{"formula": "β-Ga₂O₃", "sg": "No. 12", "case": "Ir-for-Ga substitution, charge 0, on the Ga site with 6 O at 1.94 to 2.07 Å, atom: O with 3 Ga at 1.88 to 2.06 Å and 1 Ir at 2.08 Å, 2.1 Å from the defect", "xc": "r²SCAN ΔSCF", "remark": "such values missed their lab check", "O 1s core-level shift relative to the same site in the perfect crystal [eV]": 0.25, "O 1s binding energy minus its site-averaged value in the defect-free lattice [eV]": 0.35, "initial-state term of ΔE_B(O 1s) (defective minus perfect crystal, same site) [eV]": 0.39, "screening contribution to the O 1s binding-energy shift with respect to the corresponding site in the pristine crystal [eV]": -0.14}